DFT results

| Compound | Space group | System | Theory | Remark | Result |
|---|---|---|---|---|---|
| underdense amorphous InGaZnO₄ of density 4.75 g/cm³ | - | O atom (neighbours Zn at 1.80 Å (which has 3 O), Zn at 1.84 Å (3 O), In at 2.13 Å (6 O); 3.55 Å from the defect) at an O vacancy holding one H (charge +1; as H on metal; the missing O was bonded to 2 In and 1 Zn; nearest metals In at 1.7 Å, In at 2.4 Å, Ga at 3.1 Å, Zn at 3.3 Å and In at 3.6 Å) | HSE06 ΔSCF on r2SCAN geometries | not checked against measurements; a learned potential made the glass; without the cell's charged background, about 0.2 eV higher per unit of positive charge | core-electron binding energy shift ΔCEBE of O 1s from the O mean in the defect-free film 0.08 eV |
| Ti(C₂H₅)I₃(ads) → TiI₃(ads) + C₂H₅(ads) on Al₃Ti(110) with Al termination | - | - | RPBE//rev-vdW-DF2 | the saddle has no imaginary mode on a rigid slab | activation energy from the adsorbed reactant 0.25 eV |
| reaction cyclo[C(CH₂CH₃)(SiI)CHCHCHCH]* → cyclo[C(CH₂CH₃)(Si)CHCHCHCH]* + I* on Si-terminated NiSi₂(111) | - | - | harmonic transition-state theory on r2SCAN+rVV10//rev-vdW-DF2 | the same calculation in rev-vdW-DF2 missed its lab check on barriers | log10 of the forward rate constant in s⁻¹ at 200 °C 10.3; log10 of the forward rate constant in s⁻¹ at 300 °C 10.6; log10 of the forward rate constant in s⁻¹ at 400 °C 10.9; common logarithm of the rate constant of the back reaction in s⁻¹ per site, at 300 °C and unit coverages 10.4 |
| Cu | Fm3̄m, No. 225 | substitutional manganese | PBEsol + defect scattering theory | the functionals differ widely | dilute-limit defect resistivity per at.% 4.18 μΩ cm per at.% |
| amorphous SiO2 with 4.1 OH per nm² | - | reaction Mo(cht)(CO)3 → Mo(cht)(CO)2* + CO (Mo(cht)(CO)3 = tricarbonyl(cycloheptatriene)molybdenum) at a full inhibitor layer of butylphosphonic acid (bound by BuPO3H2 + OH* → PC4H10O3* + H2O; 3.4 per nm²), less one molecule per cell,, 1.45 nm² cell | optB88-vdW//r2SCAN+rVV10 | not checked against measurements; a spectator ligand has slipped on or left its metal; from a constrained structure, not a true saddle; one patch of a glass that a learned potential made; the slab has a lower form | transition-state energy referenced to the reactants at infinite separation 1.14 eV; reaction barrier from the adsorbed state 2.17 eV; ΔE_TS, inhibited minus uninhibited surface, each at its best site 0.73 eV |
| single gas-phase pair of neutral Mo and Sb atoms | - | most stable electronic state found, E = 0 for the dissociated atoms | scalar-relativistic PBE0 | not checked against measurements | E_int at R = 2.4 Å -1.779 eV |
| clean Mo(110) | - | reaction MoO2Cl2 → MoO2Cl* + Cl* at a full inhibitor layer of trimethylamine (bound by NMe3 → C3H8N* + ½ H2; 3.3 per nm²), less one molecule per cell,, lateral cell area: 1.54 nm² | r2SCAN+rVV10 | not checked against measurements; an unconfirmed saddle; its electronic state is in doubt | transition-state energy referenced to the reactants at infinite separation -4.92 eV |
| Ge₆La₂Zn₃ | Cmcm, No. 63 | r²SCAN geometry, c < a < b setting | LAK + Boltzmann transport with a constant mean free path | the same calculation in r2SCAN missed its lab check; so anisotropic that a polycrystal's value can lie far from the mean | apparent carrier concentration from the magnitude of the mean Hall coefficient at 295 K 0.530 ×10²² cm⁻³; Hall mobility per nanometre of carrier mean free path (T = 295 K) 2.45 cm² V⁻¹ s⁻¹ |